Pd2AgSn (Fm-3m) was studied in r²SCAN, where its N(E_F) with SOC equals 0.36 per eV per atom.